DFT results

r²SCAN+U predicts that Mn5OF11 (P1) has a volume magnetization μ_0M of 1.13 T.
DFT-r2SCAN gives Co3Rh2 (C2/m) a volume magnetization μ_0M of 1.48 T and a spin polarization at E_F of -67 %.
DFT-r2SCAN gives AgCuPuS3 (P-1) a volume magnetization μ_0M of 0.32 T and a spin polarization at E_F of 86 %.
DFT-r2SCAN gives Ca3LiO6Pt (R-3c) a volume magnetization μ_0M of 0.088 T and a spin polarization at E_F of -90 %.
DFT-r2SCAN gives CuPt5Rh4 (P4/mmm) a volume magnetization μ_0M of 0.038 T and a spin polarization at E_F of 3 %.
r²SCAN+U gives NaPu2F9 (Cc) a volume magnetization μ_0M of 0.57 T.
DFT-r2SCAN predicts that Ni6PdPt3 (P21/m) has a volume magnetization μ_0M of 0.62 T and a spin polarization at E_F of -66 %.
DFT-r2SCAN gives LaZn2 (P6/mmm) a volume magnetization μ_0M of 0.069 T and a spin polarization at E_F of 26 %.